{"formula": "amorphous Al2O3 with 7.2 OH per nm²", "case": "surface Al atom (bonded to 5 O, and to S of the adsorbate; 2.0 Å below the adsorbate-free surface's top heavy atom) beside intact adsorbed EtSH, coverage 0.90 per nm²", "xc": "r2SCAN ΔSCF on r2SCAN+rVV10 geometries", "remark": "its lab check passed, but had no case like this; one small patch, and a learned potential made the glass; the surface is metastable, as it has a lower form", "core-level Al 2p3/2 binding-energy shift (relative to the substrate's own line) [eV]": 0.63, "initial-state part of the Al 2p3/2 shift (relative to the substrate's own line) [eV]": 0.64, "final-state (screening) part of the Al 2p3/2 shift (relative to the substrate's own line) [eV]": -0.01}